First-principles data

| formula | space group | system | theory | remark | result |
|---|---|---|---|---|---|
| amorphous InGaZnO4 with a low mass density of 4.75 g cm⁻³ | - | O atom (neighbours Ga at 1.81 Å (which has 4 O), In at 2.04 Å (4 O), Zn at 2.40 Å (5 O); 3.43 Å from the defect) at an O vacancy (charge 0; the missing O was bonded to 1 In and 2 Zn; nearest metals In at 2.0 Å, Zn at 2.2 Å, Zn at 2.6 Å, Ga at 3.1 Å and Ga at 3.3 Å) | LAK ΔSCF on r²SCAN geometries | not checked against measurements; a learned potential made the glass; includes a lasting rearrangement of the glass | oxygen 1s core-level binding energy minus its mean value in the film without defects -0.80 eV |
| the CsCl-type RuAl(110) / 12.7 C atoms per nm² / CsCl-type RuAl(110) junction | - | listed from the bottom up, close-packed rows parallel | RPBE | the same calculation in r2SCAN missed its lab check; an idealized interface; the parted faces rebuild; a lower structure may exist | work of separation at the weakest cut 2.67 J/m2 |
| gaseous MoClBr4 | - | name: tetrabromochloromolybdenum | B2GP-PLYP-D3(BJ)//ωB97X-D3(BJ) | not checked against measurements; a ground state's spin is unsure | IE_ad 8.44 eV |
| 4H-SiC | P63mc | F on C's site next to N on C's site, 4H polytype, charge +1, spin 1/2, on the hexagonal site of C and the quasi-cubic site of C, about C1 symmetry, nucleus: N with 4 Si at 1.83 to 1.94 Å, part of the defect, 3.95 Å from the atom with the most spin | r²SCAN on HSE06 geometries | this charge is never the stable one; in a test radical the isotropic part was over 25% off the all-electron value | isotropic part of the nitrogen-14 hyperfine tensor 0.18 MHz; ¹⁴N anisotropic hyperfine constant b (A∥ = a + 2b) 0.10 MHz |
| reaction InCl(OH)2(g) + e⁻ → InCl(OH)⁻(g) + OH(g) | - | - | r²SCAN-D4//ωB97X-D3(BJ) | not checked against measurements | reaction threshold energy from thermochemistry at 0 K 0.53 eV |
| gas-phase dissociative ionization e⁻ + CoCp(PH3) → Co(PH3) + Cp⁺ + 2 e⁻ | - | - | r²SCAN-D4//ωB97X-D3(BJ) | not checked against measurements; a ground state's spin is unsure | reaction threshold energy from thermochemistry at 0 K 12.14 eV |
| clean NiSi(010) (Pnma setting, b the shortest axis) | - | reaction Ru(tmm)(CO)3 → Ru(tmm)(CO)2* + CO* (with further changes of bonds; Ru(tmm)(CO)3 = tricarbonyl(trimethylenemethane)ruthenium), lateral cell area: 1.13 nm² | r²SCAN+rVV10 | this method missed its lab check on barriers; the slab has a lower form | E_TS − E(separated reactants) -1.48 eV |
| the Σ59 (553)[1-10] symmetric tilt grain boundary in fcc Rh | - | - | r2SCAN meta-GGA | this method missed its lab check | grain-boundary energy γ_GB 1.298 J/m2; areal excess volume 0.27 angstrom |
| reaction AlH3(N(CH3)3)(g) + MoO2I2(g) → Mo(s) + 1/2 AlI3(g) + 1/2 AlI(g) + HCN(g) + 2 CO(g) + 11/2 H2(g) | - | - | CCSD(T) with measured sublimation enthalpies | - | change in enthalpy on reaction, ΔH, at 298 K 2.81 eV |
| an isolated pair of neutral Zn and I atoms | - | lowest electronic state found, head-on collision, by centre-of-mass energy | scalar-relativistic LDA | not checked against measurements | apsis of the collision at 1 eV 1.908 angstrom; apsis of the collision at 3 eV 1.805 angstrom; apsis of the collision at 10 eV 1.612 angstrom; apsis of the collision at 30 eV 1.381 angstrom; apsis of the collision at 100 eV 1.110 angstrom; apsis of the collision at 300 eV 0.882 angstrom |
| formation of Al(N(CH3)2)2* and Me-amd* from Al(N(CH3)2)2(Me-amd)* on a NiAl(110) slab terminated by aluminum and nickel | - | Me-amd: N,N'-dimethylacetamidinate | r²SCAN+rVV10//rev-vdW-DF2 | this method puts whole depositions too far uphill | Δ_rE for separately adsorbed species 0.10 eV |
| gaseous CF3CHFCHF2 | - | name: 1,1,1,2,3,3-hexafluoropropane | ωB97M-V//ωB97X-D3(BJ) | - | F 2p character of the orbital vacated on vertical ionization 56 %; C 2p character of the orbital vacated on vertical ionization 30 %; H 1s character of the orbital vacated on vertical ionization 8 %; r_rms of the orbital vacated on vertical ionisation 1.8 angstrom |
| Si | Fd-3m | under a constant hydrostatic tension of 2 GPa, in tension along [100], other stresses relaxed, stress and strain counted from the hydrostatic state | r2SCAN meta-GGA | - | interatomic distance for the most elongated Si–Si neighbor pair under 12.5% tensile strain 2.442 angstrom; interatomic distance for the most elongated Si–Si neighbor pair under 15% tensile strain 2.461 angstrom; interatomic distance for the most elongated Si–Si neighbor pair under 17.5% tensile strain 2.480 angstrom; interatomic distance for the most elongated Si–Si neighbor pair under 20% tensile strain 2.501 angstrom; interatomic distance for the most elongated Si–Si neighbor pair under 22.5% tensile strain 2.522 angstrom; interatomic distance for the most elongated Si–Si neighbor pair under 25% tensile strain 2.542 angstrom |
| aqueous oxidation of the Si-Si bond of SiH(OSiH3)2-SiH3 (a cluster model of silicon's native oxide) by H2O2 | - | stepwise oxidation mechanism, 3 additional explicit waters, etchant concentration 1 mol/L | B3LYP-D4/C-PCM | this method missed its lab check | ΔG(lower → upper point) at T = 25 °C using the barrier-determining pair from ωB97M-V 95.3 kJ mol⁻¹ |
| interstitial H near the interface of amorphous Al2O3 on amorphous In3GaZn2O8 | - | 0.5 Å into the amorphous Al2O3 from interface 2, bonded to 1 O at charge +1, bonded to 1 In + 1 Zn at charge -1 | TASK | one site in one model; a metastable level in HSE06; the same calculation in HSE06 missed its lab check | E(0/-1) − E_V, with E_V of amorphous In3GaZn2O8 0.43 eV |
| aminated monoclinic HfO2(001), with 3.8 bridging NH2 and 3.8 bridging OH per nm² | - | recoil ejection of OH from the surface, OH launched as a whole along the outward normal, its O having 2 bonds to surface Hf and lying 1.69 Å below the outermost atom, 1.06 nm² surface cell, T = 0 K | PBEsol on r²SCAN geometries | not checked against measurements | ΔE for removal of neutral OH to infinity (all atoms frozen) 6.92 eV |
| fcc platinum | - | Ta substitutional | RPBE | the same calculation in PBEsol missed its lab check | one third of the trace of the isotropic elastic dipole tensor, Tr(P)/3 (positive if the defect expands the lattice) 2.1 eV |
| amorphous In-Ga-Zn-O (In:Ga:Zn = 1:3:2) | - | O atom (bonded to 3 Ga at 1.86 to 1.89 Å) (the lower in coupling of 2 such), defect-free, melt-quenched sample 4 | HSE06 on r²SCAN geometries | such values missed their lab check; a learned potential made the glass | electric quadrupole coupling constant C_Q of the O-17 nucleus 6.22 MHz |
| Si-terminated fluorite CoSi2(111) / C54 TiSi2(001) junction | - | stacking order from bottom to top, 7:4 coincidence of surface cells, maximum strain 2.3%, 10° twist between close-packed rows of successive crystals, axes chosen so that a < b < c | PBEsol + Landauer transport | the same calculation in r2SCAN missed its lab check on sharp joins of pure metals; an idealized interface | specific resistance (resistance × area) 2.18 fΩ m²; ⟨R⟩ for electrons incident from the bottom CoSi2 68.5 %; mean interface reflection probability for electrons from the upper TiSi2 48.2 %; Landauer conductance per unit area 0.2673 ×10¹⁵ S/m² |
| interstitial H near the a-SiO2/a-InGaZnO4 interface (model 2) | - | on the a-InGaZnO4 side, 0.2 Å from interface 1, bonds: 1 O at charge +1, 1 In and 1 Zn at charge -1, Fermi level at the valence band maximum of a-InGaZnO4, chemical potential from H2 molecules | r2SCAN meta-GGA | one site in one model; not checked against measurements | formation energy (q = -1) 2.32 eV |
| amorphous TiO2 with 4.1 OH per nm² | - | reaction O-H* + HfCl4 → O-HfCl3* + HCl at a full inhibitor layer of aniline (bound by aniline + OH* → C6H6N* + H2O; 2.7 per nm²), less one molecule per cell,, 1.46 nm² cell, gas at 10 Pa | transition-state theory on HSE06-D3(BJ)//r²SCAN+rVV10 | not checked against measurements; one patch of a glass that a learned potential made; with estimated vibrations | Arrhenius activation energy of the reaction from the adsorbed state at 250 °C 0.98 eV; log10(k/s⁻¹) from the adsorbed state at 250 °C 3.7; common logarithm of the rate coefficient for the reverse process (per second) at 250 °C 12.5; Arrhenius activation energy for product desorption into the gas phase at 250 °C 0.34 eV; decadic logarithm of the rate constant for release of the gaseous product from the surface in s⁻¹ at 250 °C 12.6; decadic logarithm of the reaction probability per incident molecule at 250 °C 0.0 |
| a Si dangling bond (backed by two O and one Si) near the interface of SiO2 on Si(111) | - | 1.4 Å into the amorphous SiO2 from interface 1, total charge 0, reaction: Si• + H2 → Si-H + H | HISS | one path at one site in one model; the released atom ends up bonded, not free; an end point may not be fully relaxed; more than one step, with one saddle converged; the same calculation in HSE06 missed its lab check | energy at the top of the minimum-energy path relative to the unreacted neutral dangling bond and isolated H2 0.74 eV |
| second transition state in the aqueous cleavage of the Si-C bond of Si(OH)3-CH2Si(OH)3 (a cluster model of SiC or SiCO) by OH⁻ | - | 3 further explicit waters, etchant at 1 mol/L, associative path; at this point: Si-C breaks and H transfer | ωB97M-V/SMD//B3LYP-D4 | - | Si-C WBO (bond to leaving group) 0.18; partial charge on the central Si from IAO population analysis 1.88 e; q_IAO(leaving C) -1.29 e |
| a Si dangling bond (backed by two Si and one O) with added F near the interface of HfO2/SiO2 on Si(001) | - | 0.6 Å into the Si from interface 1, the upper (001) face of Si against SiO2 | r2SCAN meta-GGA | one site in one model; the site was built around H, so may be tight; a lower structure may be missing; not checked against measurements | defect binding energy (positive if binding is favorable) relative to F_i placed 6.5 Å inside the Si, with the Fermi energy at the VBM of Si 2.78 eV; F binding energy referenced to an interstitial site 6.5 Å inside the Si (Fermi level at the center of the Si bandgap, positive if favorable) 3.28 eV; binding energy relative to interstitial F at a depth of 6.5 Å in the Si (positive if bound) with the Fermi level at the Si conduction band minimum 3.37 eV |